Calculated properties

We ran r²SCAN on LuNiPb [P-62m, hexagonal] and found that its formation energy per atom is -0.45 eV/atom.

When Ba2Br2CP2 [C2/m, monoclinic] is calculated with PET-MAD-S 1.6 (machine-learned potential), the formation energy per atom is -1.37 eV/atom.

We ran r2SCAN+SOC on Rh2In2Sn [P4/mbm] (remark: doubtful: it includes the strain energy of another functional's geometry) and found that its formation energy per atom is -0.35 eV/atom.

When a sheet of Hf2Ti2Se7Te [Pm] (1 layer) is calculated with MACE-MPA-0 (machine-learned potential) (remark: doubtful: it includes the strain energy of another functional's geometry), the formation energy per atom is -1.17 eV/atom.

When F3InMn [Ama2, orthorhombic] is calculated with r²SCAN (remark: not the ground state), the formation energy per atom is -2.37 eV/atom.

When MgHgS2 [R-3m] is calculated with HSE06, the formation energy per atom is -0.83 eV/atom.

We ran HSE06 on Ir3Rh5 [P4/mmm, tetragonal] (remark: doubtful: it includes the strain energy of another functional's geometry) and found that its formation energy per atom is -0.01 eV/atom.

We ran PBEsol on AuCu2Sn4 [R-3m] and found that its formation energy per atom is -0.09 eV/atom.

When Co2NiRu3 [P3m1, trigonal] is calculated with LDA (remark: doubtful: it includes the strain energy of another functional's geometry), the formation energy per atom is 0.11 eV/atom.

We ran r2SCAN+rVV10 on perovskite CdO3Sn and found that its formation energy per atom is -1.71 eV/atom.

When Ca6O8Ti [Fm-3m, cubic] is calculated with SevenNet-l3i5 (machine-learned potential), the formation energy per atom is -3.01 eV/atom.

When Sr3Cu4Al2 [C2/m] is calculated with HSE06 (remark: doubtful: it includes the strain energy of another functional's geometry), the formation energy per atom is -0.18 eV/atom.

When Cu2PdPt8 [C2/m, monoclinic] is calculated with PBEsol, the formation energy per atom is -0.07 eV/atom.

We ran PBEsol+SOC on CsGaBr4 [Pnma] and found that its formation energy per atom is -1.38 eV/atom.

We ran r²SCAN on Co2Sb2Sr [I4/mmm, tetragonal] and found that its formation energy per atom is -0.36 eV/atom.

When HfZr2TiN4 [P3m1] is calculated with r2SCAN+SOC (remark: doubtful: it includes the strain energy of another functional's geometry), the formation energy per atom is -1.83 eV/atom.

We ran PET-OMAD-S (machine-learned potential) on AlGaP2 [P21/m, monoclinic] and found that its formation energy per atom is -0.30 eV/atom.

When Ag3SiTe4 [Pmn21, orthorhombic] is calculated with PET-OMAD-S (machine-learned potential), the formation energy per atom is 0.00 eV/atom.

When Mo2S3Se3Ta [Cm, monoclinic] is calculated with HSE06+D3(BJ) (remark: doubtful: it includes the strain energy of another functional's geometry), the formation energy per atom is -0.95 eV/atom.

When Fe5Ge [P-3m1] is calculated with r²SCAN (remark: doubtful), the formation energy per atom is -0.05 eV/atom.

When Au4BaBi [F-43m, cubic] is calculated with HSE06, the formation energy per atom is -0.40 eV/atom.

When Ba2CuPPd6 [R-3m, rhombohedral] is calculated with PET-OMat-S (machine-learned potential), the formation energy per atom is -0.50 eV/atom.

We ran HSE06 on MgPb2Se5Sn2 [Imm2, orthorhombic] and found that its formation energy per atom is -0.64 eV/atom.

We ran HSE06 on CrH6Rb3 [Fm-3m, cubic] and found that its formation energy per atom is -0.24 eV/atom.

When AgBrH3N [P21/m, monoclinic] is calculated with rev-vdW-DF2 (remark: doubtful: it includes the strain energy of another functional's geometry), the formation energy per atom is -0.42 eV/atom.

When InLa6Pb2 [P-62m, hexagonal] is calculated with WC (remark: doubtful: it includes the strain energy of another functional's geometry), the formation energy per atom is -0.44 eV/atom.

We ran PBEsol on Mg3Rh4V [R-3m, rhombohedral] and found that its formation energy per atom is -0.46 eV/atom.

When Al5La3Ni [P-62m, hexagonal] is calculated with PBEsol, the formation energy per atom is -0.43 eV/atom.

When Cd2N3Ta [C2/m, monoclinic] is calculated with r²SCAN, the formation energy per atom is -0.28 eV/atom.

We ran PBEsol on tetragonal LaO4V [I41/amd, tetragonal] and found that its formation energy per atom is -3.04 eV/atom.

We ran PET-OMat-S (machine-learned potential) on Fe3GeSn [R-3m, rhombohedral] and found that its formation energy per atom is -0.06 eV/atom.

When Pt3RhSb8 [R-3, rhombohedral] is calculated with PET-OMat-S (machine-learned potential), the formation energy per atom is -0.43 eV/atom.